| formula | case | functional | remark | result |
|---|---|---|---|---|
| (101)-oriented α-cristobalite SiO$_2$ with a single-silanol surface concentration of 4.9 × 10¹⁴ cm⁻² | C atom (bonded to 2 H, C and In; one of 3 alike) of intact adsorbed InEt3, surface coverage 0.61 nm⁻² | PBEsol ΔSCF on r2SCAN+rVV10 geometries | not checked against measurements | core-level C 1s binding-energy shift (relative to C bonded to 2 H, C and In in gaseous InEt3) -0.58 eV |
| clean (0001) surface of ruthenium | C atom (in C3H7Cl2Si; bonded to 3 H and C) of reacted Si(nPr)Cl3 (split into C3H7Cl2Si (on Ru) and Cl (on Ru)), surface coverage 0.99 nm⁻² | PBEsol ΔSCF on r2SCAN+rVV10 geometries | not checked against measurements; other products may be lower; the hole is probably overscreened in this small cell; a charge-transfer final state, so the main line may lie higher | core-level C 1s binding-energy shift (relative to C bonded to 3 H and C in gaseous Si(nPr)Cl3, after adding the adsorbate-free surface's work function) -0.81 eV |